Simulation summary

According to HSE06, Feᵢ in diamond cubic elemental silicon (charge 0, spin 1, about Td symmetry, nucleus: Si with 4 Si at 2.34 to 2.36 Å, 4.74 Å from the atom with the most spin, mean of 4 alike) has a net spin on the atom (in its Voronoi cell) of 0.001 electrons, a net s spin on the atom (in its PAW sphere) of -0.001 electrons and a net p spin on the atom (in its PAW sphere) of 0.002 electrons.